Calculated properties

- Fe7Co (P2/m), +1.6% biaxial strain in the (100) plane, other dimensions held: MEAM (force field) E(ε) − E(0) 8.007 meV/atom, average in-plane stress (σxx + σyy)/2 (tensile > 0) 6.587 GPa
- Mo2S3Se (P3m1), -1.5% uniaxial strain along [1-100]: rSCAN (remark: doubtful: it includes the strain energy of another functional's geometry) E(ε) − E(0) 6.720 meV/atom
- Pb2SbVO6 (Pmm2), -1% uniaxial strain along [010]: SevenNet-0 (machine-learned potential) E(ε) − E(0) 0.724 meV/atom, σ (uniaxial, tension positive) -1.680 GPa
- Pb2ZrTiO6 (R3m), -1.6% biaxial strain in the (0001) plane: CHGNet 0.3.0 (machine-learned potential) E(ε) − E(0) 4.712 meV/atom, average in-plane stress (σxx + σyy)/2 (tensile > 0) -3.525 GPa
- HfTiSi2 (Pmc2_1), +2% biaxial strain in the (001) plane: PET-OMAD-S (machine-learned potential) E(ε) − E(0) 9.971 meV/atom, average in-plane stress (σxx + σyy)/2 (tensile > 0) 5.005 GPa
- BaPbOS (R3m), +1% uniaxial strain along [0001]: MACE-MPA-0 (machine-learned potential) E(ε) − E(0) 0.337 meV/atom, σ (uniaxial, tension positive) 0.431 GPa
- rock-salt TiN, -3% biaxial strain in the (001) plane: PET-MAD-S 1.6 (machine-learned potential) E(ε) − E(0) 36.41 meV/atom, average in-plane stress (σxx + σyy)/2 (tensile > 0) -21.89 GPa
- cubic FeF3 (Pm-3m), +1.6% biaxial strain in the (001) plane, other dimensions held: PET-OMat-S (machine-learned potential) E(ε) − E(0) 6.051 meV/atom, average in-plane stress (σxx + σyy)/2 (tensile > 0) 3.896 GPa
- Al4PSb3 (Pmm2), +1% biaxial strain in the (001) plane: DFT (PBE) E(ε) − E(0) 1.529 meV/atom, average in-plane stress (σxx + σyy)/2 (tensile > 0) 0.871 GPa
- cubic SrTiO3, +4.5% biaxial strain in the (001) plane, other dimensions held: DFT (PBEsol) E(ε) − E(0) 56.83 meV/atom, average in-plane stress (σxx + σyy)/2 (tensile > 0) 15.56 GPa
- Zr4CP4 (I4/mmm), +1.5% biaxial strain in the (001) plane: SevenNet-0 (machine-learned potential) E(ε) − E(0) 0.209 meV/atom, average in-plane stress (σxx + σyy)/2 (tensile > 0) -0.383 GPa
- CrMoN2 (P-3m1), +1% biaxial strain in the (10-10) plane: MACE-MPA-0 (machine-learned potential) E(ε) − E(0) 4.199 meV/atom, average in-plane stress (σxx + σyy)/2 (tensile > 0) 7.237 GPa